{"compound": "tetragonal SrCaO₂ (strontium calcium oxide)", "space_group": "#141", "system": "under uniaxial strain of +3% in the [110] direction", "method": "DFT-r2SCAN", "cell volume per atom [A^3/atom]": 15.8}
{"compound": "hexagonal La₂Cu₂GeSn", "space_group": "#187", "method": "DFT-r2SCAN", "cell volume per atom [A^3/atom]": 23.6}
{"compound": "Cd2Ga2O5", "space_group": "R3m", "method": "SevenNet-l3i5 (machine-learned potential)", "cell volume per atom [A^3/atom]": 13.2}
{"compound": "SrPbTe2", "space_group": "R-3m", "method": "MACE-MPA-0 (machine-learned potential)", "cell volume per atom [A^3/atom]": 37.0}
{"compound": "trigonal intermetallic SrMgAu₂In₂", "space_group": "#164", "method": "SevenNet-0 (machine-learned potential)", "cell volume per atom [A^3/atom]": 24.8}
{"compound": "hexagonal Ni₂SnSb (nickel tin antimonide)", "space_group": "#187", "method": "DFT-r2SCAN", "cell volume per atom [A^3/atom]": 17.0}
{"compound": "BaMgSeS", "space_group": "Pmm2", "method": "PET-MAD-S 1.6 (machine-learned potential)", "cell volume per atom [A^3/atom]": 27.2}
{"compound": "tetragonal CaCuPtSi₂ (calcium copper platinum silicide)", "space_group": "#119", "system": "(001) in-plane biaxial strain of +2.4%", "method": "vdW-DF3-opt1", "cell volume per atom [A^3/atom]": 17.0}
{"compound": "CoCu", "space_group": "P63/mmc", "method": "DFT-HSE06", "cell volume per atom [A^3/atom]": 11.8}
{"compound": "rhombohedral Cd₂Mg₂S₃Se", "space_group": "#160", "method": "r2SCAN+D4", "cell volume per atom [A^3/atom]": 24.6}
{"compound": "half-Heusler MnCoTe", "system": "under uniaxial strain of -1.5% in the [111] direction", "method": "DFT-r2SCAN", "cell volume per atom [A^3/atom]": 16.5}
{"compound": "monoclinic CuAgHgSnSe₂Te₂", "space_group": "#5", "system": "(010) in-plane biaxial strain of +0.8%", "method": "PET-OMat-S (machine-learned potential)", "cell volume per atom [A^3/atom]": 30.2}